{"compound": "InMg", "space_group": "P4/mmm, No. 123", "system": "J ⟂ [11̄0] within the (111) surface plane, single crystal, Fuchs-Sondheimer-type diffuse surfaces with p = 0", "method": "r2SCAN + a Boltzmann size-effect model", "remark": "not checked against measurements; its bulk resistivity comes from a calculation that missed its lab check", "resistivity at 295 K for a film thickness of 5 nm [μΩ-cm]": 13.5, "resistivity at 295 K for a film thickness of 10 nm [μΩ-cm]": 9.86, "resistivity at 295 K for a film thickness of 20 nm [μΩ-cm]": 7.84}
{"compound": "diamond cubic Si", "space_group": "Fd-3m", "system": "vacancy of Si next to interstitial H, net spin 1 μB at charge 0 and 2 μB at charge -1", "method": "DD-r2SCAN", "remark": "the spin is unsure; such values missed their lab check", "emission bandwidth at 0 K for electron capture by a center of charge 0 [eV]": 0.12}